First-principles data

Q: What does PBE0-D3(BJ)//ωB97X-D3(BJ) give for the gas-phase electron-impact dissociative ionization TiF(NH2) + e⁻ → NH2⁺ + TiF + 2e⁻ (remark: not checked against measurements)?
A: The thermochemical onset at 0 K is 15.00 eV.

Q: What does r2SCAN+rVV10 give for H-covered InP(110) at a coverage of 4.1 H atoms/nm², starting from the clean surface (cell area 1.47 nm²)?
A: The q_In from Bader analysis before modification, averaged over surface In that will bond to 1 added H is 0.87 e, the mean Bader charge of surface In bonded to 1 added H, after modification is 1.01 e, the initial mean bond distance to back-bonded P neighbors, intact bonds, for surface In that takes up 1 added H is 2.512 angstrom and the mean In–P back-bond length after modification, intact back bonds of surface In bonded to 1 added H is 2.568 angstrom.

Q: What does rev-vdW-DF2 give for an adlayer of Cp on Si-terminated tetragonal MoSi2(112) (A = 1.65 nm²) (remark: not checked against measurements)?
A: The mean energy of formation per adsorbate from CH4(g) and H2(g) at 4.2 per nm² is 5.34 eV and the mean energy of formation per adsorbate from CH4(g) and H2(g) at 4.8 per nm² is 5.50 eV.

Task: estimate the binary-encounter-Bethe (BEB) theory on Hartree-Fock orbitals with an ωB97M-V threshold result for gaseous RuH2(PF3)4 (name: dihydridotetrakis(trifluorophosphine)ruthenium) (remark: not checked against measurements; Hartree-Fock's electronic state may differ from DFT's).
Answer: electron-impact TICS at 12 eV 0.342 Å², electron-impact TICS at 15 eV 1.42 Å², electron-impact TICS at 20 eV 3.79 Å², electron-impact TICS at 30 eV 10.9 Å², electron-impact TICS at 50 eV 19.2 Å² and electron-impact TICS at 70 eV 22.7 Å²

Task: estimate the harmonic transition-state theory on rev-vdW-DF2 result for the reaction Ir(acac)(CO)2* → Ir(acac)(CO)* + CO* on Ir(111) precovered with 5.0 O per nm² (1.61 nm² cell, acac: acetylacetonate) (remark: this method missed its lab check on clean surfaces' barriers; may be too fast, as any rise to the separated fragments isn't counted).
Answer: log10 k_fwd (s⁻¹) at 200 °C 7.2, log10 k_fwd (s⁻¹) at 300 °C 8.2, log10 k_fwd (s⁻¹) at 400 °C 9.0 and log10 of the reactive sticking probability at 300 °C, assuming no blocking by the layer 0.0

Q: What does r2SCAN+rVV10 give for near-interface oxygen vacancy in a-SiO2/a-InGaZnO4 (2.2 Å into the amorphous InGaZnO4 from interface 2, total charge 0, reaction: the O vacancy + H2 → 2 H on its cations) (remark: one path at one site in one model; an end point may not be fully relaxed; the products have a lower arrangement; not checked against measurements)?
A: The ΔEFS vs. neutral site + H2(g) is 0.20 eV.

Q: What does HSE06 give for an oxygen self-interstitial adjacent to an aluminum dopant on a gallium site (O_i–Al_Ga) in monoclinic Ga2O3 (charge -1, spin 1/2, on the Ga site with 6 O at a mean 2.00 Å, about C1 symmetry, nucleus: O with 2 Ga at 1.99 to 2.00 Å and 2 O at 2.12 to 2.13 Å, part of the defect and with the most spin) (remark: this charge is never the stable one)?
A: The ¹⁷O principal hyperfine coupling constant (smallest in magnitude) is 71.9 MHz, the ¹⁷O HFC principal value Aii (second largest in magnitude) is 72.8 MHz, the largest-magnitude principal value of the ¹⁷O hyperfine tensor is -276 MHz and the core-polarization contribution to the ¹⁷O isotropic hyperfine coupling constant is 101 MHz.

Q: What does transition-state theory on ωB97M-V//PBE0-D3(BJ) give for the gas-phase reaction SiF3(NHiPr) → SiF3(NH2) + propene (remark: not checked against measurements)?
A: The common logarithm of the unimolecular rate coefficient in the high-pressure limit (s⁻¹), 200 °C is -19.8, the common logarithm of the unimolecular rate coefficient in the high-pressure limit (s⁻¹), 300 °C is -14.0 and the common logarithm of the unimolecular rate coefficient in the high-pressure limit (s⁻¹), 400 °C is -9.9.

Task: estimate the r2SCAN result for HfO2 (polar orthorhombic, No. 29) doped with La and Ta on 3.12% and 3.12% of the cation sites respectively (zero stress, one Hf30LaTaO64 special quasirandom structure (SQS)).
Answer: mean static dielectric constant at fixed strain 22.7, ε11^S (static, a = long axis) 19.9, static dielectric constant along b at fixed strain 24.9 and ε33^S (static, polar axis c) 23.1

Task: estimate the r2SCAN+rVV10 result for Ta,N-codoped polar orthorhombic Hf0.5Zr0.5O2 (Pca2₁) with Ta on 6.25% of cation sites and N on 3.12% of anion sites (at zero stress, single quasirandom Hf15Zr15Ta2O62N2 supercell without domain walls, tensor axes: 1 long axis, 3 along P (P = 0 in fluorite)) (remark: not checked against measurements).
Answer: 33 component of the piezoelectric strain tensor d -1.9 pm/V, 31 component of the piezoelectric strain tensor d -3.1 pm/V, 32 component of the piezoelectric strain tensor d -2.3 pm/V, 15 component of the piezoelectric strain tensor d -3.3 pm/V, 24 component of the piezoelectric strain tensor d 7.6 pm/V and d33,f with in-plane substrate clamping, along c -3.54 pm/V

Q: What does HSE06 give for a vacancy of N next to interstitial H in wurtzite GaN (P63mc) (in its lowest form at each charge) (remark: not checked against measurements)?
A: The change in defect formation energy at -1.5% volumetric strain under hydrostatic deformation, charge state 0 is 32 meV, the change in defect formation energy at +1.5% volumetric strain under hydrostatic deformation, charge state 0 is -40 meV, the formation energy at -2% (001) biaxial strain relative to the unstrained crystal, q = 0 is 79 meV, the formation energy at +2% (001) biaxial strain relative to the unstrained crystal, q = 0 is -162 meV, the E_form(ε = -1%) − E_form(ε = 0), uniaxial σ ∥ [100], q = 0, lowest-energy orientation is -21 meV and the E_form(ε = +1%) − E_form(ε = 0), uniaxial σ ∥ [100], q = 0, lowest-energy orientation is -47 meV.

Task: estimate the r2SCAN+rVV10 result for SiMe2(NMe2)2 adsorbed on Si0.5Ge0.5(100)-(2×1), with one H on each dimer atom (molecularly adsorbed at 0.82 per nm²) (remark: one random arrangement of the alloy).
Answer: deformation energy of the surface 0.00 eV, adsorbate contribution to the deformation energy 0.02 eV, adsorbate-surface interaction energy E_int at the adsorbed geometry -0.55 eV and adsorption energy contribution from nonlocal vdW correlation -0.43 eV

Q: What does ωB97M-V/SMD//B3LYP-D4 give for the intermediate in the aqueous cleavage of the Si-O bond of SiH(SiH3)2-OH (a cluster model of silicon) by HF2⁻ (3 further explicit waters, etchant at 1 mol/L, associative path; at this point: adduct)?
A: The Wiberg bond index (WBI) for the Si-O bond to the departing group is 0.44, the intrinsic atomic orbital partial charge on the central silicon atom is 0.76 e, the intrinsic atomic orbital (IAO) charge of the departing oxygen is -0.81 e and the WBI of the newly formed Si–F bond is 0.39.

Task: estimate the HISS result for one N atom replacing one O atom in amorphous In-Ga-Zn oxide (In:Ga:Zn atomic ratio 5:1:3) (on O site, pre-defect bond distances to Ga/Zn/Zn = 1.85/1.94/1.95 Å) (remark: a learned potential made the glass; not checked against measurements, and a related check on crystals missed; a single hole may be bound too weakly; one site in one model).
Answer: effective correlation energy U 0.44 eV

Task: estimate the r2SCAN result for w-GaN:B with B at 12.5% of cation sites (unstressed single-domain crystal, disorder represented by a single Ga42B6N48 quasirandom cell) (remark: the same calculation in r2SCAN+rVV10 missed its lab check).
Answer: 31 component of the piezoelectric strain tensor d -0.5 pm/V and 15 component of the piezoelectric strain tensor d -1.6 pm/V

Q: What does rev-vdW-DF2//r2SCAN+rVV10 give for C2H4 adsorbed on an amorphous Si3N4 surface carrying 4.3 NH2 and 4.3 NH groups per nm² (coverage 0.86 per nm², reacted: 1 of its C on 1 Si, 1 of its C on 1 N, inserted into a surface bond, and in the surface 1 Si-N bond opened) (remark: not checked against measurements; one small patch, and a learned potential made the glass; the surface is metastable, as it has a lower form; other products may be lower)?
A: The reactive adsorption energy E_ads vs. gas-phase adsorbate (more negative = stronger binding) is -0.45 eV.

Q: What does HSE06 on r2SCAN geometries give for a Ga atom (bonded to 4 O; 1.79 Å from the defect) at an O vacancy (charge +2; the missing O was bonded to 1 Ga and 2 Zn; nearest metals Ga at 1.8 Å, Zn at 2.1 Å, Zn at 2.2 Å, Ga at 3.2 Å and Zn at 3.5 Å) in amorphous Ga-Zn oxide (Ga:Zn = 1:1) (remark: such values missed their lab check; a learned potential made the glass; the sign means little, as η is near 1)?
A: The ⁷¹Ga quadrupole coupling C_Q (eQV_zz/h) is 29.9 MHz.

Task: estimate the PBEsol result for calcium-doped ZrO2 in the polar Pca2_1 phase, Ca on 3.12% of cation sites with compensating V_O on 1.56% of O sites (film orientation (111), biaxial strain 0%, alloy model: one Zr31CaO63 SQS, domain state: single, tensor axes: 1 = long axis, 3 = P direction from the fluorite reference) (remark: not checked against measurements).
Answer: piezoelectric strain coefficient d33,f of a clamped thin film, normal to the film plane -2.18 pm/V

Q: What does rev-vdW-DF2//r2SCAN+rVV10 give for the etch step *AuCl + *Cl → AuCl2(g) (the Au is an adatom, and takes Cl from the terrace) on Au(111) with its terrace covered by 3.4 Cl per nm² (cell area 1.16 nm²) (remark: not checked against measurements; the saddle may be that of another motion)?
A: The E_act is 0.10 eV and the energy barrier of the back reaction from the adsorbed products is 0.70 eV.

Task: estimate the ωB97M-V/SMD//B3LYP-D4 result for the first transition state in the aqueous cleavage of the Si-H bond of Si(OH)F2-H by HF2⁻ (3 further explicit waters, etchant at 1 mol/L, associative path; at this point: Si-F forms).
Answer: Wiberg bond index (WBI) for the Si-H bond to the departing group 0.84, intrinsic atomic orbital partial charge on the central silicon atom 1.78 e, intrinsic atomic orbital (IAO) charge of the departing hydrogen -0.22 e and Wiberg bond order of the Si–F bond being formed 0.14

Task: estimate the rev-vdW-DF2 result for solid Hf(C8H8F3)2Cl2 (C8H8F3 has SMILES FC(F)(F)CC[c-]1cccc1) (hypothetical molecular crystal built by substitution into the Zr analogue's structure, C2/c, 2 f.u. per primitive cell).
Answer: mean Hf–Cl bond distance 2.427 angstrom, mean Hf–C bond distance 2.496 angstrom, closest intermolecular Cl···H contact 2.59 angstrom, closest intermolecular F···H contact 2.47 angstrom, closest intermolecular C···H contact 2.92 angstrom and closest intermolecular Hf···F contact 4.02 angstrom

Q: What does r2SCAN+rVV10 give for the reaction Mo(MeCp)(CO)2(NO) → O* + C8H7MoNO2* (Mo(MeCp)(CO)2(NO) = dicarbonyl(methylcyclopentadienyl)(nitrosyl)molybdenum) at a full inhibitor layer of butanethiol (bound by BuSH → C4H9S* + ½ H2; 5.9 per nm²), less one molecule per cell, on bare molybdenum(110) (supercell area of 1.54 nm²) (remark: the inhibitors move aside, over an unknown barrier)?
A: The q_Bader of the reacting N atom at the transition state is -0.99 e and the q_Bader of the reacting O atom at the transition state is -0.74 e.

Q: What does ωB97M-V//ωB97X-D3(BJ) give for the gas-phase abstraction Ta((CH3)3CN)(N(CH3)2)3 + H → Ta((CH3)3CN)(CH3NCH2)(N(CH3)2)2 + H2 (remark: this method missed its lab check on activation energies)?
A: The Δ‡H at 298 K (doublet PES, referenced to separated reactants) is 15.5 kJ/mol.

Task: estimate the BEEF-vdW on rev-vdW-DF2 geometries result for an ordered monolayer of the thiol C12H10S (R-SH → RS* + H*, R = biphenyl-4-yl, H* on a surface anion) on clean α-Al2O3(0001) surface (coverage 5.11 molecules nm⁻², 2 per surface cell) (remark: this kind of calculation missed its lab check; such changes were mostly too negative).
Answer: work function shift relative to the uncoated surface, from the vacuum potential step in the absence of band bending 0.69 eV

Q: What does ωB97M-V//ωB97X-D3(BJ) give for the gas-phase ion-pair formation e⁻ + AlCl3(py) → AlCl2(py)⁺ + Cl⁻ + e⁻ (py: pyridine) (remark: not checked against measurements)?
A: The thermochemical onset at 0 K is 7.23 eV.

Task: estimate the HSE06 on r2SCAN geometries result for an In atom (bonded to 6 O at 2.05 to 2.30 Å) in a-InGaZnO4 model prepared by cooling at 3 K/ps (undefected host, quenched structure no. 4) (remark: such values missed their lab check, which had only other elements; a learned potential made the glass).
Answer: C_Q(¹¹⁵In) -116 MHz

Q: What does r2SCAN give for Ti impurity at the fcc Rh Σ9 (221)[1-10] symmetric tilt GB (dopant on Rh site, 4.62 dopant atoms/nm²)?
A: The minimum Ti–Rh separation is 2.63 angstrom, the minimum Ti-Ti distance is 2.69 angstrom, the Bader-analysis charge state of the titanium solute (negative = electrons gained) is 1.45 e and the Δδn (normal expansion, relative to clean GB) is 0.03 angstrom.

Task: estimate the B2GP-PLYP-D3(BJ)//ωB97X-D3(BJ) result for the gas-phase ion-pair formation e⁻ + GeMe3(tBu) → GeMe2(tBu)⁺ + CH3⁻ + e⁻ (remark: not checked against measurements).
Answer: thermochemical onset at 0 K 9.53 eV

Q: What does transition-state theory on HSE06-D3(BJ)//r2SCAN+rVV10 give for (cyclopentadienyl)tris(dimethylamido)hafnium adsorbed on a full inhibitor layer of butylamine (bound by BuNH2 + OH* → C4H10N* + H2O; 4.2 per nm²), less one molecule per cell, on amorphous HfO2 with 6.7 OH per nm² (1.19 nm² cell, gas at 10 Pa) (remark: not checked against measurements; one patch of a glass that a learned potential made; with estimated vibrations)?
A: The log10 θeq of the intact molecule at 250 °C, neglecting reactions is -7.9.

Task: estimate the TASK result for interstitial H near the interface of amorphous HfO2 on amorphous InGaZn4O7 (6.4 Å into the amorphous InGaZn4O7 from interface 2, bonded to 1 O at charge +1, bonded to 1 Ga at charge -1) (remark: one site in one model; shallow levels aren't counted).
Answer: thermodynamically stable charge state for all Fermi levels in the gap of amorphous InGaZn4O7 1 e

Task: estimate the TASK on r2SCAN geometries result for heavily tantalum-doped In2O3 (Ia-3) with 6.25% indium-site substitution (1.9×10²¹ cm⁻³) (charge-neutral periodic doping, site bonded to 6 oxygen atoms, cell fixed to the undoped r2SCAN lattice, dopant site symmetry 2, no spin-orbit interaction) (remark: not checked against measurements; another form is close in energy, and other methods may prefer it; its carriers just fill a band of the ordered array, and might be free in a random alloy).
Answer: shift of the lowest VBM sublevel (doped − undoped) -0.225 eV, spectral weight in the lowest-energy level arising from valence band edge splitting 51 %, doping-induced shift of the second-lowest sublevel of the split valence band edge -0.104 eV and spectral weight of the second-lowest VBM-derived level 27 %

Task: estimate the PBEsol result for rutile TiO2 with 2 Ti replaced by Al and 1 oxygen vacancy in a supercell of 16 formula units (lowest arrangement found, (110) film strained 50% of the way to the lattice of MoO2, space group Cm, the ideal rutile cell's axes a ≤ b, single domain at 0 K and fixed strain) (remark: the same calculation in r2SCAN+rVV10 missed its lab check; the rutile cell can't hold a distortion that may lower it; for one orientation of the dopants; the cell is polar, so this may be a frozen ferroelectric's response; undoped rutile TiO2 comes out much too soft).
Answer: orientationally averaged static dielectric constant 145, total (electronic + ionic) out-of-plane dielectric constant 73.3, εa(0) 135, zero-frequency dielectric constant for E ∥ b 135 and total (ionic + electronic) dielectric constant in the c direction 164